Simulation summary

harmonic transition-state theory on optB88-vdW//rev-vdW-DF2 gives CCCHCHO* + O* → CCCHCO* + OH* on Rh(100) (remark: the same calculation in rev-vdW-DF2 missed its lab check on barriers) a log10 of the forward rate constant in site⁻¹ s⁻¹ at 200 °C and unit coverages of -2.1, a log10 of the forward rate constant in site⁻¹ s⁻¹ at 300 °C and unit coverages of 0.5, a log10 of the forward rate constant in site⁻¹ s⁻¹ at 400 °C and unit coverages of 2.3 and a log10 of the site-normalized backward rate constant in s⁻¹ at unit coverages, 300 °C of -0.3.
r2SCAN+rVV10 predicts that the etch step CH2F2(g) → CH2F (on 1 O and 1 Ti) + F (on 1 Ti) (CH2F2 breaking its C-F bond) on pristine TiO2-terminated (001) facet of SrTiO3 in its tetragonal phase (1.21 nm² surface cell) has a Bader charge of the reacting Ti at the TS of 2.35 e, a Bader charge of the reacting O at the TS of -1.25 e, a Bader charge of the reacting C at the TS of 0.89 e and a Bader charge of the reacting F at the TS of -0.66 e.